clean Cu(111), reaction phenol → C6H5O* + H* (by C-H scission), 0.88 nm² supercell, gas pressure 10 Pa by transition-state theory on rev-vdW-DF2//r²SCAN+rVV10 (remark: this method missed its lab check on sticking probabilities; with estimated vibrations) → decadic logarithm of the rate coefficient in s⁻¹ for reaction out of the adsorbed state at 250 °C -0.4